With r2SCAN+rVV10+SOC, we obtain for a neutral Rh-site vacancy (V(Rh)) in RhZnSb in F-43m, No. 216 (24-atom simulation cell) a density of states within about 0.4 eV of the Fermi energy of 0.525 states/eV per atom.
Calculations on the (110) surface of Nb3Ru4Al in P4/mmm (8.7 Å film) with DFT (r2SCAN) yield an average distance from each atom to its closest neighbor of 2.590 Å, an extent of the slab's atomic coordinates along the surface normal of 6.922 Å and a shortest interatomic distance of 2.474 Å.
With hybrid DFT (HSE06), we obtain for FePt2Au in R-3m (remark: doubtful: it includes the strain energy of another functional's geometry) an E_form of -0.24 eV atom⁻¹.
Calculations on a substitutional Sb impurity at the Se site (Sb(Se)) (site 7 of 7) in a sheet of Sn4SSe7 (1 out of 21) with r2SCAN+rVV10 (remark: doubtful) yield a substitution energy of 1.91 eV.
Calculations on γ-sodium molybdate with DFT (r2SCAN) yield a calculated maximum bandgap in the neighbourhood of the Fermi energy of 4.568 eV and a calculated gap between the highest occupied and lowest unoccupied levels of 4.568 eV. As measured, Na2MoO4 (Fd-3m) has an optical gap of 4.57 eV (absorption edge from [F(R)hv]^2 plot, UV-Vis diffuse reflectance).
Calculations on a substitutional Bi impurity at the Ge site (Bi(Ge)) (site 4 of 7) in SnGe7SeTe7 in P1, No. 1 (1 out of 14) with DFT (PBEsol) yield a calculated gap between the highest occupied and lowest unoccupied levels of 0.000 eV.
Calculations on the (10-10) surface plane of SrPd2Al in P63/mmc, No. 194 (7.5 Å slab) with DFT (PBEsol) yield a density of states within about 0.2 eV of the Fermi energy of 0.496 states/eV per atom.
Calculations on a substitutional P impurity at the Sb site (P(Sb)) (5-fold site) in uranium diantimonide in P4/nmm, No. 129 (1 out of 16) with DFT (r2SCAN) (remark: doubtful: it includes the strain energy of another functional's geometry) yield a substitution energy of -1.60 eV.
With PBEsol+DMFT, we obtain for monoclinic double perovskite strontium cobalt tungstate a largest lasting magnetic moment of any d shell in the paramagnetic regime of 2.814 μ_B and a maximum short-time (τ = 0) d-shell moment of 2.856 μ_B.
With DFT (r2SCAN), we obtain for MnP-type vanadium monosulfide an E_form of -1.04 eV atom⁻¹. As measured, VS (B8, P63/mmc) has a formation enthalpy of -188 kJ/mol (298 K).
With DFT (r2SCAN), we obtain for the (010) surface of Ba3Zn4Ge2 in C2/m (8.8 Å film) a surface energy per unit area of 0.73 J/m².
Calculations on Y3ScSb3Te in Amm2, No. 38 with DFT (PBEsol) yield a density of states within about 0.4 eV of the Fermi energy of 0.306 states/eV per atom and an energy relative to the composition-weighted average of Sc4Sb3Te and Y4Sb3Te in their Cmmm forms of 12.06 meV atom⁻¹.
With DFT (r2SCAN), we obtain for a substitutional Re impurity at the Mn site (Re(Mn)) in Y2MnNi4P3 in P-4m2, No. 115 (1 out of 4) a substitution energy of 1.41 eV.
With SG4, we obtain for AgBiSF2 in Cmcm, No. 63 (remark: doubtful: it includes the strain energy of another functional's geometry) an E_form of -1.27 eV atom⁻¹.
Calculations on the (010) surface of HfCoSi in Pnma (9.5 Å film) with hybrid DFT (HSE06) yield a density of states within about 0.2 eV of the Fermi energy of 0.351 states/eV per atom.
With HISS+SOC, we obtain for the (110) surface plane of Ba3CaMg2 in P4/mmm, No. 123 (9.0 Å slab) a calculated bandgap of 0.00 eV.
Calculations on IrRhNi2Al4 in P4/mmm, No. 123 with BLYP yield a density of states within about 0.4 eV of the Fermi energy of 0.399 states/eV per atom.
With r2SCAN+rVV10, we obtain for Ga substituting for Ge (next to 4 Ir and 5 Ni) in IrNi3Ge2 in Pmc21 (1 in 8) a substitution energy of -0.22 eV.
Calculations on the (110) surface plane of ZrTaRu in I4mm, No. 107 (11.3 Å slab) with MACE-MPA-0 (machine-learned potential) yield a surface energy per unit area of 1.95 J/m².
With BEEF-vdW, we obtain for a substitutional Pb impurity at the Mo site (Pb(Mo)) in MoFe4Pt in F-43m, No. 216 (1 out of 4) (remark: doubtful) a substitution energy of 1.93 eV.
With r2SCAN+rVV10, we obtain for Y2Sc2BBr5 in C2/m, No. 12 a density of states within about 0.4 eV of the Fermi energy of 0.382 states/eV per atom.
Calculations on a neutral Ru vacancy in Ru2CoAl3 in P4/mmm (24-atom cell, from the pure elements) with DFT (r2SCAN) yield a defect formation enthalpy ΔHf of 1.48 eV.
Calculations on the (100) surface plane of ZrMo4 in I4/m, No. 87 (10.7 Å slab) with SG4 yield a density of states within about 0.2 eV of the Fermi energy of 0.898 states/eV per atom.
With DFT (r2SCAN), we obtain for the (010) surface plane of Cr5Al in Cmmm, No. 65 (12.1 Å slab) (remark: doubtful) a surface energy per unit area of 2.63 J/m².
With hybrid DFT (HSE06), we obtain for CsKC2N10O4 in P1, No. 1 an energy relative to the composition-weighted average of KCN5O2 and CsCN5O2 in their Cc forms of 2.137 meV atom⁻¹.
Calculations on a substitutional Ag impurity at the Pb site (Ag(Pb)) (site 2 of 2) in Pb3CdTe4 in Cmmm, No. 65 (1 out of 12) with hybrid DFT (HSE06) yield a calculated maximum bandgap in the neighbourhood of the Fermi energy of 0.330 eV and a calculated gap between the highest occupied and lowest unoccupied levels of 0.000 eV.
With r2SCAN+SOC, we obtain for the (11-20) surface plane of BaLaPd2P2 in P-3m1, No. 164 (8.4 Å slab) (remark: doubtful: it includes the strain energy of another functional's geometry) a surface energy per unit area of 1.13 J/m².
With HSE06+D3(BJ), we obtain for Cd substituting for Cu (site 2 of 2) in Cu2SnCl6 in R3 (1 in 8) a calculated maximum bandgap in the neighbourhood of the Fermi energy of 1.735 eV, a total magnetic moment per cell of 1 μ_B and a maximum local spin moment of 0.304 μ_B.
Calculations on Ti at a substitutional site (Ti(Zr)) in face-centered cubic zirconium (1 out of 27) with rMS-RPBEl (remark: doubtful: it includes the strain energy of another functional's geometry) yield a substitution energy of 0.23 eV.
Calculations on Cs2La2SSe3 in P3m1, No. 156 with DFT (PBEsol) yield a G_VRH of 19.04 GPa, an E_VRH of 48.46 GPa, a c11 of 61.68 GPa and a c12 of 24.02 GPa.
Calculations on a neutral Br-on-Cl antisite (Br(Cl)) in Cs3ClBr2 in P-3m1, No. 164 (24-atom host supercell, chemical potentials taken from the elemental phases) with DFT-LDA (remark: doubtful: it includes the strain energy of another functional's geometry) yield a defect formation enthalpy ΔHf of 0.04 eV.
Calculations on a substitutional Na impurity at the Hf site (Na(Hf)) in CdI2-type hafnium ditelluride (1 out of 9) with HSE06+D3(BJ) yield a density of states within about 0.4 eV of the Fermi energy of 0.259 states/eV per atom.